First-principles data

- electron-induced heterolytic cleavage TiCl3(OH) → TiCl2(OH)⁺ + Cl⁻ in the gas phase: PBE0-D3(BJ)//ωB97X-D3(BJ) (remark: not checked against measurements) thermodynamic threshold energy at 0 K 8.85 eV
- amorphous In-Ga-Zn oxide (In:Ga:Zn = 1:1:2), O atom (neighbours Ga at 1.80 Å (which has 4 O), Zn at 1.87 Å (4 O), Zn at 1.96 Å (3 O); 2.47 Å from the defect) at an O vacancy holding one H (charge +1; as H on metal; the missing O was bonded to 1 In, 1 Ga and 2 Zn; nearest metals In at 2.0 Å, Zn at 2.3 Å, Zn at 2.4 Å, Ga at 2.7 Å and Zn at 3.5 Å): LAK ΔSCF on r²SCAN geometries (remark: not checked against measurements; a learned potential made the glass; includes a lasting rearrangement of the glass; without the cell's charged background, about 0.2 eV higher per unit of positive charge) O 1s XPS binding energy shift vs. the mean over O atoms in the defect-free film 0.28 eV
- the gas-phase reaction MoCl4 + H2 → MoHCl3 + HCl: transition-state theory on r²SCAN-D4//PBE0-D3(BJ) (remark: not checked against measurements; oxidative addition wasn't searched) log10 k_eff (s⁻¹) per molecule at 100 Pa co-reactant pressure and 200 °C -8.7, log10 k_eff (s⁻¹) per molecule at 100 Pa co-reactant pressure and 300 °C -6.3, log10 k_eff (s⁻¹) per molecule at 100 Pa co-reactant pressure and 400 °C -4.6
- bare β-Si3N4 (0001) surface, Cl atom (bonded to Zr) of intact adsorbed ZrCl4, coverage 0.67 per nm²: r²SCAN ΔSCF on r²SCAN+rVV10 geometries (remark: not checked against measurements; the surface is metastable, as it has a lower form) Cl 2p3/2 CLS vs. Zr-bonded Cl in gas-phase ZrCl4 -2.25 eV, Cl 2p3/2 initial-state shift vs. Zr-bound Cl in ZrCl4(g) -0.97 eV, final-state contribution to the Cl 2p3/2 core-level shift relative to Cl bonded to Zr in gas-phase ZrCl4 -1.28 eV
- wurtzite Al0.67Sc0.33N with Gd on 8.33% of the cation sites, stress-free, one quasi-random Al28Sc16Gd4N48 cell, uniform polarization reversal through the layered hexagonal structure: DFT (PBEsol) spontaneous polarization P_s (half the switched charge along c) 100.3 μC/cm2
- hydrogenated amorphous silicon carbonitride (SiCN:H) with 21% H (modelled as Si46N32C26H28), one triplet O2 molecule, at one cell's lowest site, centred 2.49 Å from the nearest atom of the undisturbed glass, closest contact O to H 2.44 Å, at rest: r²SCAN+rVV10 (remark: the glass is a bond-switching model; the search can miss sites where the gas takes an electron or reacts; for the intact gas, which may also react with the glass) highest harmonic vibrational wavenumber of the guest in the rigid glass 1590 cm⁻¹, 2nd highest harmonic normal-mode frequency of the gas species with the glass network fixed 130 cm⁻¹, harmonic wavenumber ν̃ of the 3rd highest guest mode in a rigid glass matrix 90 cm⁻¹, 4th highest harmonic normal-mode frequency of the gas species with the glass network fixed 80 cm⁻¹, 5th highest harmonic normal-mode frequency of the gas species with the glass network fixed 70 cm⁻¹, 6th highest harmonic normal-mode frequency of the gas species with the glass network fixed 40 cm⁻¹
- H-capped silicon (100)-(2×1) surface, one H on each atom of the dimers, MoCl5 adsorbed, 1.18 nm² cell, gas at 10 Pa: transition-state theory on HSE06-D3(BJ)//r²SCAN+rVV10 (remark: not checked against measurements) log₁₀ of the equilibrium fractional surface coverage of the undissociated molecule at 250 °C, reactions excluded -3.7
- compositionally disordered face-centered cubic Ag0.917Zn0.083: r2SCAN meta-GGA mean Bader charge on silver atoms -0.03 e, mean Bader charge on zinc atoms 0.30 e